{"formula": "PrBe13", "sg": "Fm-3c", "xc": "r2SCAN", "position of the reflectivity dip [nm]": 410, "reflectivity at the dip [%]": 42}
{"formula": "Sr3ZnSn3", "sg": "C2/m", "xc": "r2SCAN", "enthalpy of formation [eV/atom]": -0.69}
{"formula": "Li4GaRhO6", "sg": "C2", "xc": "r2SCAN", "maximum ρλ over the transport axes [×10⁻¹⁶ Ω m²]": 162, "current spin polarisation P [%]": -100}
{"formula": "Ba2NiBiN", "sg": "P4/mmm", "xc": "r²SCAN+rVV10", "imaginary part of the interband dielectric function at 0.5 eV": 2.8, "imaginary part of the interband dielectric function at 0.75 eV": 2.4, "imaginary part of the interband dielectric function at 1 eV": 3.2, "imaginary part of the interband dielectric function at 1.25 eV": 4.5, "imaginary part of the interband dielectric function at 1.5 eV": 4.3, "imaginary part of the interband dielectric function at 2 eV": 5.4}
{"formula": "Sr3SnGe3", "sg": "Cmcm", "xc": "r2SCAN", "Sn 5s electron count per atom (filled states)": 1.6, "DOS-weighted average of E − EF over occupied Sn 5s states [eV]": -7.15, "Sn 5p electron count per atom (filled states)": 3.0, "DOS-weighted average of E − EF over occupied Sn 5p states [eV]": -2.47, "Ge 4s electron count per atom (filled states)": 1.6, "DOS-weighted average of E − EF over occupied Ge 4s states [eV]": -8.26}
{"formula": "TiPd8Zn2", "sg": "Immm", "xc": "r2SCAN", "free-carrier plasma energy without interband screening [eV]": 3.80, "smallest principal Drude plasma energy ħω_p [eV]": 3.33, "−ε1/ε2 at 633 nm": 0.14, "solar energy absorption of an opaque layer [%]": 37, "fraction of daylight transmitted by a 10-nm-thick film [%]": 16, "energy width ΔE of the hyperbolic window [eV]": 0.00}
{"formula": "Zr2PdC", "sg": "Cmcm", "xc": "r2SCAN", "imaginary part of the interband dielectric function at 0.5 eV": 58, "imaginary part of the interband dielectric function at 0.75 eV": 44, "imaginary part of the interband dielectric function at 1 eV": 28, "imaginary part of the interband dielectric function at 1.25 eV": 20, "imaginary part of the interband dielectric function at 1.5 eV": 18, "imaginary part of the interband dielectric function at 2 eV": 19}
{"formula": "CuCoV2O7", "sg": "P1", "xc": "r²SCAN+U", "average Bader volume per Cu atom [Å^3]": 10.5, "average Bader volume per Co atom [Å^3]": 8.9, "average Bader volume per V atom [Å^3]": 7.1, "average Bader volume per O atom [Å^3]": 13.9}